First-principles data

trirutile ZnTa2O6; PBEsol; elastic constant C13 151.1 GPa; elastic constant C33 379.6 GPa; elastic constant C44 78.31 GPa; Voigt-Reuss-Hill Poisson ratio ν_VRH 0.314; speed of sound (longitudinal, polycrystalline) 6.085 km s⁻¹; transverse acoustic velocity vT in polycrystalline form 3.168 km s⁻¹
AuAlSe2 (P4_2/m); LDA; elastic constant C13 10.17 GPa; elastic constant C33 63.41 GPa; elastic constant C44 4.71 GPa; Voigt-Reuss-Hill Poisson ratio ν_VRH 0.332; speed of sound (longitudinal, polycrystalline) 2.262 km s⁻¹; transverse acoustic velocity vT in polycrystalline form 1.135 km s⁻¹
NbPdZn2 (P4/mmm); PBEsol (remark: doubtful: it relaxed to a cell whose proportions differ from the given one's by over 8%); elastic constant C13 151.3 GPa; elastic constant C33 170.8 GPa; elastic constant C44 105.5 GPa; direction-averaged Drude plasma frequency 5.065 eV; free-carrier plasma energy in the ab plane 5.433 eV; unscreened plasma frequency along c 4.236 eV
Al4PAs3 (P-4m2); PBEsol+D3(BJ); elastic constant C13 62.17 GPa; elastic constant C33 115.9 GPa; elastic constant C44 53.58 GPa; Voigt-Reuss-Hill Poisson ratio ν_VRH 0.282; empirical Vickers hardness estimate 6.169 GPa; speed of sound (longitudinal, polycrystalline) 6.232 km s⁻¹
Rb2LuScS4 (P-3m1); PBEsol; elastic constant C13 27.12 GPa; elastic constant C33 96.86 GPa; elastic constant C44 30.10 GPa; Voigt-Reuss-Hill Poisson ratio ν_VRH 0.242; speed of sound (longitudinal, polycrystalline) 4.537 km s⁻¹; transverse acoustic velocity vT in polycrystalline form 2.647 km s⁻¹
NbIn2 (P4/mmm); PBEsol; elastic constant C13 55.16 GPa; elastic constant C33 232.2 GPa; elastic constant C44 37.26 GPa; direction-averaged Drude plasma frequency 4.206 eV; free-carrier plasma energy in the ab plane 4.887 eV; unscreened plasma frequency along c 2.305 eV
MnFeZn4 (P4/mmm); HSE06; elastic constant C13 57.86 GPa; elastic constant C33 134.6 GPa; elastic constant C44 72.85 GPa; maximum site-projected spin moment 4.223 μB; Voigt-Reuss-Hill Poisson ratio ν_VRH 0.243; speed of sound (longitudinal, polycrystalline) 4.773 km s⁻¹
Ga4P2AsSb (P-4m2); r2SCAN; elastic constant C13 50.68 GPa; elastic constant C33 118.7 GPa; elastic constant C44 56.89 GPa; Voigt-Reuss-Hill Poisson ratio ν_VRH 0.235; empirical Vickers hardness estimate 7.089 GPa; speed of sound (longitudinal, polycrystalline) 5.271 km s⁻¹
CaPdAuZn (R3m); PBEsol; elastic constant C13 30.65 GPa; elastic constant C33 64.27 GPa; elastic constant C44 21.07 GPa; direction-averaged Drude plasma frequency 5.942 eV; free-carrier plasma energy in the ab plane 6.545 eV; unscreened plasma frequency along c 4.498 eV
Na2Mg2PSb (P4mm); PBEsol; elastic constant C13 18.80 GPa; elastic constant C33 61.91 GPa; elastic constant C44 15.09 GPa; Voigt-Reuss-Hill Poisson ratio ν_VRH 0.256; speed of sound (longitudinal, polycrystalline) 4.571 km s⁻¹; transverse acoustic velocity vT in polycrystalline form 2.618 km s⁻¹
WMo3S8 (P-6m2); rVV10; elastic constant C13 12.96 GPa; elastic constant C33 56.85 GPa; elastic constant C44 13.91 GPa; Voigt-Reuss-Hill Poisson ratio ν_VRH 0.240
Zn2Ga3ScO8 (R-3m); PBEsol; elastic constant C13 111.9 GPa; elastic constant C33 308.1 GPa; elastic constant C44 66.90 GPa; Voigt-Reuss-Hill Poisson ratio ν_VRH 0.313; speed of sound (longitudinal, polycrystalline) 6.998 km s⁻¹; transverse acoustic velocity vT in polycrystalline form 3.653 km s⁻¹
MgZn4Se5 (I-4); PBEsol; elastic constant C13 50.84 GPa; elastic constant C33 81.77 GPa; elastic constant C44 34.24 GPa; Voigt-Reuss-Hill Poisson ratio ν_VRH 0.321; speed of sound (longitudinal, polycrystalline) 4.382 km s⁻¹; transverse acoustic velocity vT in polycrystalline form 2.249 km s⁻¹
In2SeS (R3m); PBEsol+D3; elastic constant C13 20.65 GPa; elastic constant C33 51.22 GPa; elastic constant C44 16.49 GPa; Voigt-Reuss-Hill Poisson ratio ν_VRH 0.277
CsRbS (P4_2/mmc); GAM; elastic constant C13 8.69 GPa; elastic constant C33 26.99 GPa; elastic constant C44 2.15 GPa; Voigt-Reuss-Hill Poisson ratio ν_VRH 0.362; speed of sound (longitudinal, polycrystalline) 2.570 km s⁻¹; transverse acoustic velocity vT in polycrystalline form 1.196 km s⁻¹
BaHfBi2 (R-3m); PBEsol; elastic constant C13 40.28 GPa; elastic constant C33 79.87 GPa; elastic constant C44 40.49 GPa; Voigt-Reuss-Hill Poisson ratio ν_VRH 0.289; speed of sound (longitudinal, polycrystalline) 2.964 km s⁻¹; transverse acoustic velocity vT in polycrystalline form 1.614 km s⁻¹
LaAuGe2 (R-3m); HSE12s; elastic constant C13 64.91 GPa; elastic constant C33 107.0 GPa; elastic constant C44 32.56 GPa; Voigt-Reuss-Hill Poisson ratio ν_VRH 0.351; speed of sound (longitudinal, polycrystalline) 3.733 km s⁻¹; transverse acoustic velocity vT in polycrystalline form 1.790 km s⁻¹
CsMg4PAs2 (P4/mmm); HISS; elastic constant C13 9.71 GPa; elastic constant C33 44.35 GPa; elastic constant C44 10.37 GPa; Voigt-Reuss-Hill Poisson ratio ν_VRH 0.226; speed of sound (longitudinal, polycrystalline) 4.214 km s⁻¹; transverse acoustic velocity vT in polycrystalline form 2.509 km s⁻¹
CsGaF4 (P4/mmm); PBEsol; elastic constant C13 25.73 GPa; elastic constant C33 68.81 GPa; elastic constant C44 16.69 GPa; Voigt-Reuss-Hill Poisson ratio ν_VRH 0.283; speed of sound (longitudinal, polycrystalline) 4.508 km s⁻¹; transverse acoustic velocity vT in polycrystalline form 2.479 km s⁻¹
CaS2 (I4/mcm); LDA; elastic constant C13 31.09 GPa; elastic constant C33 115.3 GPa; elastic constant C44 40.04 GPa; Voigt-Reuss-Hill Poisson ratio ν_VRH 0.244; speed of sound (longitudinal, polycrystalline) 6.538 km s⁻¹; transverse acoustic velocity vT in polycrystalline form 3.803 km s⁻¹
BaPbSe2 (R-3m); PBEsol; elastic constant C13 37.74 GPa; elastic constant C33 67.45 GPa; elastic constant C44 37.93 GPa; Voigt-Reuss-Hill Poisson ratio ν_VRH 0.280; speed of sound (longitudinal, polycrystalline) 3.456 km s⁻¹; transverse acoustic velocity vT in polycrystalline form 1.909 km s⁻¹
Ta2W2Co (I4/mmm); PBEsol (remark: not the ground state); elastic constant C13 176.2 GPa; elastic constant C33 335.8 GPa; elastic constant C44 86.69 GPa; maximum site-projected spin moment 0.524 μB; Voigt-Reuss-Hill Poisson ratio ν_VRH 0.343; speed of sound (longitudinal, polycrystalline) 4.621 km s⁻¹
MgYSn2 (P4/mmm); PBEsol; elastic constant C13 44.14 GPa; elastic constant C33 110.7 GPa; elastic constant C44 29.33 GPa; Voigt-Reuss-Hill Poisson ratio ν_VRH 0.312; speed of sound (longitudinal, polycrystalline) 3.983 km s⁻¹; transverse acoustic velocity vT in polycrystalline form 2.083 km s⁻¹
YNbN2 (R-3m); HSE06; elastic constant C13 161.1 GPa; elastic constant C33 456.8 GPa; elastic constant C44 178.5 GPa; Voigt-Reuss-Hill Poisson ratio ν_VRH 0.243; speed of sound (longitudinal, polycrystalline) 7.977 km s⁻¹; transverse acoustic velocity vT in polycrystalline form 4.649 km s⁻¹